First-principles data

formula; symmetry; method; result
barium zinc cobalt fluoride BaZnCoF₇; P2₁/c; PBEsol+DMFT at 600 K, paramagnetic; "largest DMFT instantaneous local moment m_inst along the spin quantisation axis 3.82 μB; largest long-time local moment (z component, paramagnetic DMFT) 3.80 μB; DMFT band gap in the paramagnetic phase 3.89 eV"
bismuth nickel oxide Bi₂NiO₆; P4₂/mnm; PBEsol+DMFT at 600 K, paramagnetic; "largest DMFT instantaneous local moment m_inst along the spin quantisation axis 1.87 μB; largest long-time local moment (z component, paramagnetic DMFT) 1.80 μB; DMFT band gap in the paramagnetic phase 0.0 eV"
BiNi2ScO6; R3; r2SCAN+DMFT at 600 K, paramagnetic; "largest DMFT instantaneous local moment m_inst along the spin quantisation axis 1.89 μB; largest long-time local moment (z component, paramagnetic DMFT) 1.85 μB; DMFT gap in the paramagnetic phase 1.2 eV"
Na4Mn2O5; Fddd; PBEsol+DMFT at 600 K, paramagnetic; "largest DMFT instantaneous local moment m_inst along the spin quantisation axis 3.94 μB; largest long-time local moment (z component, paramagnetic DMFT) 3.85 μB; DMFT gap in the paramagnetic phase 1.7 eV"
sodium nickel oxide Na₅Ni₉O₁₆; P2/m; r2SCAN+DMFT at 600 K, paramagnetic; "largest DMFT instantaneous local moment m_inst along the spin quantisation axis 1.91 μB; largest long-time local moment (z component, paramagnetic DMFT) 1.87 μB"
Cr2F5; C2/c; r2SCAN+DMFT at 600 K, paramagnetic; "largest DMFT instantaneous local moment m_inst along the spin quantisation axis 3.96 μB; largest long-time local moment (z component, paramagnetic DMFT) 3.93 μB; DMFT band gap in the paramagnetic phase 3.8 eV"
hafnium titanium oxide HfTi₂O₆; C2/m; r2SCAN+DMFT at 600 K, paramagnetic; "largest DMFT instantaneous local moment m_inst along the spin quantisation axis 1.14 μB; largest long-time local moment (z component, paramagnetic DMFT) 0.00 μB"
Na2CrF4; P21/c; r2SCAN+DMFT at 600 K, paramagnetic; "largest DMFT instantaneous local moment m_inst along the spin quantisation axis 3.94 μB; largest long-time local moment (z component, paramagnetic DMFT) 3.92 μB; DMFT band gap in the paramagnetic phase 3.88 eV"